Computed values

1. ordered Hg₀.₅Cd₀.₅F₂ [P4/mmm, #123], interstitial hydrogen atom (Hᵢ): the study of a defect in HSE06 (with r2SCAN+rVV10's lattice and size correction) HSE06 defect formation energy of interstitial hydrogen in the +1 charge state (Fermi level at the VBM, H₂ gas reservoir) -2.47 eV
2. Li₂HgSiO₄ [Pmn2₁, #31], interstitial hydrogen atom (Hᵢ): the study of a defect in HSE06 (with r2SCAN's lattice and size correction) HSE06 defect formation energy of interstitial hydrogen in the +1 charge state (Fermi level at the VBM, H₂ gas reservoir) -1.60 eV